Simulation summary

Task: estimate the PBEsol on r²SCAN geometries result for Zr-site Al in amorphous Ru50Zr50 (mean over sites) (remark: not checked against measurements; a learned potential made the glass; only 1 site gave a value; sites were chosen for an easy hop of the host's atom).
Answer: binding energy to a neighboring Zr vacancy (positive = attractive) 0.04 eV and jump barrier into an adjacent zirconium vacancy 0.32 eV

Task: estimate the r2SCAN result for N in the Σ5 (001) twist grain boundary of FCC Cu (most stable site, one solute atom per 0.64 nm²).
Answer: shortest N-Cu distance from the solute 1.97 Å, N solute charge from Bader analysis -1.22 e and N solute Voronoi volume 8.1 Å^3

Q: What does r²SCAN+rVV10 give for B-doped rocksalt AlN with 8.33% of the cation sites substituted (stress-free, one quasi-random Al44B4N48 cell)?
A: The mean Bader charge on Al atoms is 2.54 e, the mean Bader charge on B atoms is 2.26 e and the mean Bader charge on N atoms is -2.52 e.

Task: estimate the RPBE//rev-vdW-DF2 result for the breakup of surface-bound Ta(CH3O)3N into surface-bound Ta(CH3O)3 and N fragments on (10-11)-oriented, N-terminated epsilon-phase TaN (remark: this method puts whole depositions too far uphill).
Answer: ΔrE for separately adsorbed species 0.74 eV

Task: estimate the r²SCAN-D4//ωB97X-D3(BJ) result for gaseous Mo(CO)3⁺ (doublet, cation of: tricarbonylmolybdenum).
Answer: change in electronic energy from doublet to quartet 0.44 eV

Q: What does transition-state theory on optB88-vdW//r²SCAN+rVV10 give for the reaction [C5H14NSi]* + TaCl5 → Cl* + [C5H14NSi]TaCl4* at a full inhibitor layer of (dimethylamino)trimethylsilane (bound by SiMe3(NMe2) → SiC5H14N* + ½ H2; 2.0 per nm²) on bare W(110) (1.48 nm² cell, gas at 10 Pa) (remark: not checked against measurements; an unconfirmed saddle; its electronic state is in doubt; other bonds change too; the product can fall back, so it assumes a further step that takes 1 s; with estimated vibrations)?
A: The log10 of the site-normalized net reaction rate in s⁻¹ at 250 °C, with competing channels neglected is -1.8, the log10 of the site-normalized net reaction rate in s⁻¹ at 400 °C, with competing channels neglected is -1.7 and the log10 of the site-normalized net reaction rate in s⁻¹ at 550 °C, with competing channels neglected is -3.5.

Task: estimate the r²SCAN+rVV10 result for tricarbonyl(trimethylenemethane)ruthenium adsorbed on a full inhibitor layer of acetylacetone (enol) (bound by Hacac + OH* → C5H7O2* + H2O; 3.6 per nm²), less one molecule per cell, on a-Al2O3 with an OH site density of 7.2 sites/nm² (1.11 nm² cell) (remark: not checked against measurements; one patch of a glass that a learned potential made; the slab has a lower form).
Answer: adsorption energy for molecular (undissociated) adsorption, negative if favourable -0.46 eV

Q: What does optB88-vdW//rev-vdW-DF2 give for N2O* dissociation to N2* + O* at the (111) surface of nickel (remark: not checked against measurements)?
A: The ΔrE for separately adsorbed species is -2.78 eV.

Task: estimate the r²SCAN+rVV10 with HSE06 band edges result for Sb(S) in wurtzite CdS (remark: an unsure finite-size correction; may be too deep; this method missed its lab check).
Answer: transition level (3+/1+) above Ev 0.40 eV and transition level (3+/1+) below Ec 1.83 eV

Task: estimate the DD-PBE0 on r²SCAN+rVV10 geometries result for a (100)-oriented TiO2/GeO2 superlattice in the rutile structure (1 and 1 cation planes in turn, stress-free, space group Cmmm) (remark: not checked against measurements).
Answer: theoretical band gap Eg 2.87 eV

Task: estimate the PBEsol result for the band of the Ge-H stretch of GeH2 bonded to two Si (the higher in wavenumber of 2 such; one mode per cell) at the reacting site before the step Cl* + H* → HCl(g) (with both atoms from the first of two neighbouring top atoms that aren't dimerised (SiH-Cl and GeH-H); each site atom also has an outer H) on otherwise H-terminated Si(001)-2×1 (2.4 nm² cell).
Answer: ν̃_harm 2074 cm^-1

Task: estimate the rev-vdW-DF2//PBE0-D3(BJ) result for the gas-phase reaction NCCHO → HCN + CO (remark: not checked against measurements).
Answer: enthalpy of reaction at 298 K 3.5 kJ/mol

Task: estimate the B2GP-PLYP-D3(BJ)//ωB97X-D3(BJ) result for the gas-phase dissociative electron attachment e⁻ + VO(OiPr) → V(OiPr)⁻ + O (remark: not checked against measurements).
Answer: Eth (thermochemical, 0 K) 5.97 eV

Q: What does transition-state theory on rev-vdW-DF2//r²SCAN+rVV10 give for the reaction C-H* + RuO4 → C-(RuO4·H)* at a full inhibitor layer of butyl(dimethylamino)dimethylsilane (bound by SiMe2(nBu)(NMe2) + H* → SiC6H15* + C2H7N; 0.7 per nm²) on methylated a-SiO2 (SiOCH model) with 2.8 Si-CH3 and 1.4 OH per nm² (1.45 nm² cell, gas at 10 Pa) (remark: not checked against measurements; one patch of a glass that a learned potential made; the product can fall back, so it assumes a further step that takes 1 s; the slab may have a lower form; with estimated vibrations)?
A: The log10 of the site-normalized net reaction rate in s⁻¹ at 150 °C, with competing channels neglected is -10.0, the log10 of the site-normalized net reaction rate in s⁻¹ at 250 °C, with competing channels neglected is -9.1 and the log10 of the site-normalized net reaction rate in s⁻¹ at 350 °C, with competing channels neglected is -9.6.

Task: estimate the HSE06 on r²SCAN geometries result for Zr-doped ZnO (P63mc, 2.78% of Zn sites substituted, 1.2×10²¹ cm⁻³) (periodic array of neutral dopants, at the undoped r2SCAN lattice, no spin-orbit coupling) (remark: not checked against measurements).
Answer: Fermi velocity relative to that of the undoped band, corrected for supercell zone folding 1.02, fraction of spectral weight remaining in the unfolded band at the Fermi surface (FS) 96 %, Zr-derived fraction of the band at the Fermi level EF 1.2 % and projected weight of the undoped band on the atom to be replaced, at the Fermi surface 1.2 %

Q: What does r²SCAN-D4//ωB97X-D3(BJ) give for gaseous SnF4(CO) (name: carbonyltetrafluorotin) (remark: not checked against measurements)?
A: The vertical ionisation energy (VIE) is 13.16 eV, the VEA is 0.96 eV, the adiabatic EA (anion relaxes to weakly associated fragments) is 2.39 eV and the vertical electron detachment energy of the weakly bound anionic fragment complex is 4.00 eV.